Calculated properties

Compound & Space group & Case & Functional & Remark & Result \\
\hline
MgScSi2 & P4/mmm & - & DFT (LDA) & - & electronic DOS in a window of about ±0.2 eV centered on the Fermi energy 0.493 states/eV per atom; average vF 6.033 10⁵ m/s \\
SnTi2 & P6_3/mmc & - & DFT-PBEsol & doubtful & electronic DOS in a window of about ±0.2 eV centered on the Fermi energy 0.563 states/eV per atom \\
RuWTi4 & P4/mmm & - & HSE12s & - & electronic DOS in a window of about ±0.2 eV centered on the Fermi energy 1.208 states/eV per atom \\
Nb2Ge3 & I4/mmm & on the lattice of W2Ge3 & hybrid DFT (HSE06) & - & electronic DOS in a window of about ±0.2 eV centered on the Fermi energy 0.388 states/eV per atom \\
Sn2TaNb5 & P-4m2 & - & r2SCAN+SOC & - & electronic DOS in a window of about ±0.2 eV centered on the Fermi energy 1.183 states/eV per atom \\
PtCu3 & R-3m & - & DFT (r2SCAN) & - & electronic DOS in a window of about ±0.2 eV centered on the Fermi energy 0.327 states/eV per atom; average vF 8.932 10⁵ m/s \\
CrMoW2 & Fm-3m & - & PBEsol+SOC & - & electronic DOS in a window of about ±0.2 eV centered on the Fermi energy 0.507 states/eV per atom \\
Mn3Ba2As2O2 & I-4m2 & - & PBEsol+U & - & electronic DOS in a window of about ±0.2 eV centered on the Fermi energy 0.076 states/eV per atom; spin polarisation in the vicinity of the Fermi level 22.09 %; maximum local spin moment 4.569 μ_B \\
In4TaHf & P4/mmm & +2% biaxial strain in the (001) plane, other dimensions held & rev-vdW-DF2 & - & electronic DOS in a window of about ±0.2 eV centered on the Fermi energy 0.522 states/eV per atom; ΔE vs. the undeformed cell 10.52 meV/atom; mean in-plane normal stress in the tension-positive convention 3.483 GPa \\
SnSi3 & Cmcm & -0.75% biaxial strain in the (100) plane & TASK & - & electronic DOS in a window of about ±0.2 eV centered on the Fermi energy 0.136 states/eV per atom \\
Ta2Nb & I4/mmm & - & HSE03+SOC & - & electronic DOS in a window of about ±0.2 eV centered on the Fermi energy 1.246 states/eV per atom; average vF 4.979 10⁵ m/s \\
PdCuIn4 & P4/mmm & - & DFT (r2SCAN) & doubtful & electronic DOS in a window of about ±0.2 eV centered on the Fermi energy 0.317 states/eV per atom \\
Ti6N & P-31m & +1.5% biaxial strain in the (0001) plane, other dimensions held & DFT-PBEsol & - & electronic DOS in a window of about ±0.2 eV centered on the Fermi energy 0.919 states/eV per atom; ΔE vs. the undeformed cell 6.761 meV/atom; mean in-plane normal stress in the tension-positive convention 4.599 GPa \\
Ni2CuGa & P4/mmm & - & OFR2 & - & electronic DOS in a window of about ±0.2 eV centered on the Fermi energy 0.327 states/eV per atom \\
AgW5 & Cmmm & +2% biaxial strain in the (001) plane & DFT-PBEsol & - & electronic DOS in a window of about ±0.2 eV centered on the Fermi energy 0.939 states/eV per atom; ΔE vs. the undeformed cell 17.18 meV/atom; mean in-plane normal stress in the tension-positive convention 8.114 GPa \\
Al3Zr2Ge & Pmm2 & - & DFT (r2SCAN) & - & electronic DOS in a window of about ±0.2 eV centered on the Fermi energy 0.418 states/eV per atom \\
Ti6CO2 & P-31m & - & DFT-PBEsol & - & electronic DOS in a window of about ±0.2 eV centered on the Fermi energy 0.825 states/eV per atom; polycrystalline shear modulus in the Voigt-Reuss-Hill approximation 85.02 GPa; polycrystalline Young's modulus (Hill) 223.4 GPa; C11 333.1 GPa; C12 140.8 GPa; C13 126.4 GPa \\
PtRu & P4/mmm & - & r2SCAN+SOC & - & electronic DOS in a window of about ±0.2 eV centered on the Fermi energy 1.336 states/eV per atom \\
Y3AlN4 & R-3m & on the lattice of Sc3AlN4 & DFT-PBEsol & - & electronic DOS in a window of about ±0.2 eV centered on the Fermi energy 0.027 states/eV per atom \\
BaCd2Sb & P4mm & on the lattice of BaIn2Sb & DFT (r2SCAN) & - & electronic DOS in a window of about ±0.2 eV centered on the Fermi energy 0.475 states/eV per atom; average vF 4.551 10⁵ m/s; direction-averaged Drude plasma frequency 3.084 eV; bare in-plane plasma frequency ωp,ab 3.226 eV; Drude plasma frequency for light polarized along c 2.777 eV; direction-averaged resistivity scaling figure of merit (ρ0λ) 28.16 10⁻¹⁶ Ω m² \\
Cu2GeTe3 & Imm2 & - & DFT (LDA) & - & electronic DOS in a window of about ±0.2 eV centered on the Fermi energy 0.173 states/eV per atom \\
Ni2HfP2 & P-3m1 & on the lattice of TaNi2P2 & hybrid DFT (HSE06) & - & electronic DOS in a window of about ±0.2 eV centered on the Fermi energy 0.376 states/eV per atom \\
Cu4LiNb & F-43m & - & DFT-PBEsol & - & electronic DOS in a window of about ±0.2 eV centered on the Fermi energy 0.674 states/eV per atom; polycrystalline shear modulus in the Voigt-Reuss-Hill approximation 62.28 GPa; polycrystalline Young's modulus (Hill) 162.8 GPa; C11 202.3 GPa; C12 109.8 GPa; C44 76.01 GPa \\
CuIrTi & I4mm & on the lattice of TiNiCu & r2SCAN+rVV10 & - & electronic DOS in a window of about ±0.2 eV centered on the Fermi energy 0.229 states/eV per atom; average vF 3.216 10⁵ m/s \\
Al2CuNi & I-4m2 & - & DFT-PBEsol & - & electronic DOS in a window of about ±0.2 eV centered on the Fermi energy 0.315 states/eV per atom; average vF 6.910 10⁵ m/s; polycrystalline shear modulus in the Voigt-Reuss-Hill approximation 54.25 GPa; polycrystalline Young's modulus (Hill) 145.2 GPa; C11 189.0 GPa; C12 165.0 GPa \\
Sn2S3Te & P3m1 & - & hybrid DFT (HSE06) & - & electronic DOS in a window of about ±0.2 eV centered on the Fermi energy 0.158 states/eV per atom \\
AgPtW & P4/nmm & - & BLYP & - & electronic DOS in a window of about ±0.2 eV centered on the Fermi energy 0.457 states/eV per atom \\
ZrYF6 & Fm-3m & - & DFT (LDA) & - & electronic DOS in a window of about ±0.2 eV centered on the Fermi energy 0.884 states/eV per atom \\
Ru2CaGe2 & I4/mmm & - & DFT (LDA) & - & electronic DOS in a window of about ±0.2 eV centered on the Fermi energy 0.478 states/eV per atom \\
SnCdPb2Te4 & P4mm & -2.4% biaxial strain in the (110) plane & DFT-PBEsol & - & electronic DOS in a window of about ±0.2 eV centered on the Fermi energy 0.129 states/eV per atom; ΔE vs. the undeformed cell 15.78 meV/atom; mean in-plane normal stress in the tension-positive convention -3.594 GPa \\
Pd2Ta & Immm & - & SCAN+rVV10 & - & electronic DOS in a window of about ±0.2 eV centered on the Fermi energy 0.551 states/eV per atom; average vF 5.554 10⁵ m/s \\
B2 AuMg & Pm-3m & +0.75% biaxial strain in the (001) plane & WC & - & electronic DOS in a window of about ±0.2 eV centered on the Fermi energy 0.280 states/eV per atom; average vF 13.66 10⁵ m/s; ΔE vs. the undeformed cell 0.186 meV/atom; mean in-plane normal stress in the tension-positive convention 0.442 GPa \\